First-principles data

Calculations on Mg3WO6 (I4/mmm) with r2SCAN+rVV10 yield an E$_{form}$ of -2.6 eV per atom.
With DFT (r2SCAN), we obtain for Sc$_{3}$Ti$_{4}$WN$_{8}$ (R$\bar{3}$m) (no spin) an E$_{form}$ of -1.8 eV per atom.
Calculations on Cs$_{7}$Zn$_{12}$InSe$_{16}$ (P1) with r2SCAN+rVV10 yield an E$_{form}$ of -1.0 eV per atom.
With r2SCAN+rVV10, we obtain for InGa4Sb5 (R3m) an E$_{form}$ of -0.2 eV per atom.